Simulation summary

Formula & Symmetry & Case & Method & Remark & Result \\
\hline
bismuth scandium oxide (BiScO$_{4}$) & No. 65 & - & DFT (r2SCAN) & - & net magnetic moment 0.00 μB/atom \\
thulium zinc telluride (Tm$_{5}$Zn$_{2}$Te$_{2}$) & No. 64 & - & r2SCAN+rVV10 & 4f moments left out; the magnetic order is undecided & largest atomic moment 0.06 μB; magnetisation 0.04 T; size of the spin polarisation at Fermi level 42 %; lead of parallel spins over the best other order 1 meV per magnetic atom \\
post-perovskite PtCaO$_{3}$ & - & element: Ca & r2SCAN, harmonic & - & lowest optical phonon at Γ (negative if imaginary) by r2SCAN 107 cm⁻¹; highest phonon at Γ without the LO shift by r2SCAN 671 cm⁻¹; lowest phonon among the waves that double the cell (negative if imaginary) by r2SCAN 58 cm⁻¹; most imaginary phonon (negative, or 0 if there is none) by r2SCAN 0 cm⁻¹; top of the phonon spectrum by r2SCAN 694 cm⁻¹; mean phonon frequency by r2SCAN 371 cm⁻¹ \\
Zn$_{2}$SiO$_{5}$ & No. 44 & - & DFT (r2SCAN) & - & density 3.65 g/cm³; energy above competing phases 115 meV/atom; cohesive energy 4.60 eV/atom \\
ScAg2 & I4/mmm & - & DFT (r2SCAN) & - & bulk modulus 99 GPa \\
CaNb6Sn6 & P6/mmm & - & r2SCAN+rVV10 & - & density 7.79 g/cm³; energy above competing phases -6 meV/atom; cohesive energy 5.21 eV/atom; states at Fermi level 0.39 per eV per atom \\
ZrSb & Cmcm & (010) surface & DFT (r2SCAN) & - & surface energy 0.91 J/m2 \\
magnesium tantalum nitride (Mg$_{2}$TaN$_{3}$) & No. 36 & - & r2SCAN+rVV10 & - & shear modulus 55 GPa; Young's modulus 145 GPa \\
L10 PtPd & No. 123 & - & r2SCAN+rVV10, from the Fermi surface & - & mean plasma frequency 7.51 eV \\
nickel gallium silicide (Ni$_{2}$Ga$_{2}$Si) & No. 164 & gap: HSE06, wavelength: 193, period: 100, width: 30, height: 150 & r2SCAN, with independent particles & - & film's refractive index n at 193 nm 1.64; film's extinction coefficient k at 193 nm 2.44 \\
intermetallic GdNiGa$_{3}$ & No. 107 & gap: HSE06, wavelength: 193, period: 100, width: 30, height: 150 & an index that was given by hand & with an index that was given by hand & wire-grid extinction ratio at 193 nm 6.4 dB; wire-grid transmittance at 193 nm 27 %; film's refractive index n at 193 nm 0.55; film's extinction coefficient k at 193 nm 2.10 \\
MoFeBa3O7 & I4mm & - & Meep, on r2SCAN+U with the gap of HSE06 & - & wire-grid extinction ratio at 248 nm 16.9 dB; wire-grid transmittance at 248 nm 52 % \\
chalcopyrite BeSiAs$_{2}$ & - & - & DFT (r2SCAN) & - & electronic permittivity by r2SCAN 9.62 \\
L21 InCu$_{2}$Tb & - & - & DFT (r2SCAN) & - & density 9.29 g/cm³; energy above competing phases 29 meV/atom; states at Fermi level 0.32 per eV per atom \\
magnesium hafnium nitride (MgHfN$_{2}$) & No. 166 & temperature: 300 & r2SCAN+rVV10 & - & lattice thermal conductivity along c at 300 K by the Boltzmann equation in r2SCAN 13.50 W/(m K) \\
Ti3NiZn2 & P4mm & - & DFT (r2SCAN) & - & density 6.29 g/cm³; energy above competing phases 44 meV/atom; cohesive energy 3.87 eV/atom; states at Fermi level 0.53 per eV per atom \\